Simulation summary

We ran SevenNet-0 (machine-learned potential) on CsNaSeO$_4$ [#82] (remark: without LO-TO splitting) and found that its ω$_{max}$(Γ) is 816 1/cm.
When CaRu2GeAs [I4mm] (+1% biaxial strain in the (100) plane, other dimensions held) is calculated with HSE06 hybrid DFT (remark: without LO-TO splitting), the ω$_{max}$(Γ) is 288 1/cm.